DFT results

Task: estimate the DFT-PBE result for a (110) slab of β1-NiZn (d_slab = 3.8 Å).
Answer: mean nearest-neighbour distance 2.455 Å, slab thickness d between the centres of the outermost atoms 2.287 Å and shortest interatomic contact 2.416 Å